Simulation summary

In experiments on AgGaSe2 (I-42d), the formation enthalpy is -0.6203 eV/atom (298 K, EMF). When chalcopyrite AgGaSe2 is calculated with MACE-MPA-0 (machine-learned potential), the formation enthalpy is -0.47 eV atom⁻¹.
We ran PET-MAD-S 1.6 (machine-learned potential) on Ga2Al3P3As2 [Imm2] and found that its formation enthalpy is -0.60 eV atom⁻¹.
When tetragonal ordered HgTe0.25Se0.5S0.25 [No. 111] is calculated with Stillinger-Weber (force field), the B_0 is 52 GPa.
We ran PBEsol on trigonal Al2O6YYb [No. 164] (applied [1-100]–[0001] shear of +2.4%) (remark: 4f levels left out) and found that its directionally averaged hole effective mass (harmonic mean) is 1.138 mₑ, its energy relative to the unstrained structure is 2.763 meV per atom and its shear stress is 3.226 GPa.
We ran PBE on orthorhombic InLiSb2Sr2 [No. 31] and found that its formation enthalpy is -0.74 eV atom⁻¹.
We ran PBEsol on rhombohedral ordered LiCl0.8Br0.2 [No. 166] and found that its formation enthalpy is -1.85 eV atom⁻¹.
We ran PBE on monoclinic LuO4Ta [No. 13] (-3% equibiaxial strain in (001)) and found that its avg. in-plane stress (+ = tension) is -7.478 GPa.
We ran AM05 on monoclinic C5Hf2Ta3 [No. 12] and found that its calculated E_gap is 0.00 eV.